theta-Al2O3 [C2/m], Hf on Al's site, charge 0, spin 1/2, on the Al site with 6 O at a mean 1.93 Å, about Cs symmetry, nucleus: Al with 6 O at 1.84 to 2.00 Å, 4.39 Å from the atom with the most spin by hybrid DFT (HSE06) (remark: the isotropic part lacks core polarization) => smallest-magnitude principal value of the ²⁷Al hyperfine tensor 30.9 MHz, aluminum-27 A-tensor principal value ranked second by magnitude 31.2 MHz, aluminum-27 A-tensor principal value with the largest magnitude 35.4 MHz